Calculated properties

When the etch step (*O)SiF3 + Cl(g) → *O• + SiClF3(g) (Cl• breaking the last Si-O back bond, from the Si side; once the site has reacted with 2 HF) on α-cristobalite SiO2(101) with 4.9 F per nm² (1.63 nm² cell) is calculated with r²SCAN+rVV10 (remark: not checked against measurements), the energy to desorb the gaseous product is 0.43 eV.
When one Ne atom in non-crystalline HfAl2O5 is calculated with r²SCAN on r²SCAN+rVV10 geometries (remark: not checked against measurements; a learned potential made the glass; in some cells the top is approximate, as no saddle converged, or what the saddle joins is unconfirmed, or the barrier is only a lower bound for its path), the median activation energy of permeability for 5 model cells (peak of the lowest-barrier path across the glass, gas-phase reference) is 2.99 eV and the median diffusion barrier over 5 cells (highest point on the lowest-barrier path through the glass, relative to the lowest-energy site) is 2.36 eV.
We ran r²SCAN ΔSCF on r²SCAN+rVV10 geometries on a surface O atom (bonded to 4 La; 1.0 Å below the adsorbate-free surface's top heavy atom) beside reacted SiH2Cl2 (split into ClH2Si (on La and O) and Cl (on La)) on bare hexagonal La2O3(0001) (coverage 0.83 per nm²) (remark: its lab check passed, but had no case like this; the substrate's O line converged slowly; other products may be lower; a little less sure, as it converged slowly) and found that its ΔBE(O 1s) vs. the substrate peak is -0.19 eV and its ΔBE_final(O 1s) vs. substrate peak is 0.12 eV.
We ran RPA@PBEsol//r²SCAN+rVV10 on the reaction O(surface) + H2S(g) → S(surface) + H2O(g) on initially bare rutile SnO2(110), after replacing 1.6 O per nm² by S (surface area of 1.29 nm² per cell) (remark: not checked against measurements; sensitive to the slab's thickness) and found that its mean reaction energy between zero coverage and this coverage is -0.66 eV.
We ran r²SCAN on Ag segregant at the O-terminated Cu(111)/α-Al2O3(0001) coincidence interface (energetically preferred site, 0.72 nm² of interface per solute atom, 13:4 surface cells matched at 13.9°, mismatch strain of -4.2% and -4.2% taken up by Al2O3) (remark: an idealized interface, with no sites tried inside the Al2O3; the host has moments that may be an artifact) and found that its nearest Cu neighbor distance of the Ag solute is 2.42 Å, its atoms-in-molecules (AIM) charge of the Ag solute atom is -0.13 e and its atomic volume of the Ag solute (Voronoi) is 12.9 Å^3.
When gaseous MoEtCl (name: chloro(ethyl)molybdenum) is calculated with G0W0@ωB97X-D3(BJ)//ωB97X-D3(BJ) (remark: not checked against measurements), the IE of occupied level 13, numbered from the top with degenerate levels merged is 20.6 eV, the IE of occupied level 14, numbered from the top with degenerate levels merged is 23.3 eV and the IE of occupied level 15, numbered from the top with degenerate levels merged is 24.9 eV.
When the protonolysis reaction SnCl4 + (CH3)2NNH2 → Sn(CH3N(CH3)NH)Cl3 + HCl in the gas phase is calculated with ωB97M-V//ωB97X-D3(BJ) (remark: this method missed its lab check on activation energies; the saddle lies below the separated products), the enthalpy of the singlet transition state relative to the separated reactants at 298 K is 48.9 kJ/mol.
When the boron-vacancy pair (BC–VSi) in 4H-SiC (at the h site of Si and the k site of C, spin moment 2 μB in charge state -1 and 1 μB in charge state -2) is calculated with HSE06 (remark: the same atoms are lower as another defect), the offset ΔQ of the potential energy curve minima for charge states -1 and -2 is 0.81 amu^½ Å and the peak atomic displacement for the -1/-2 charge-state pair is 0.06 Å.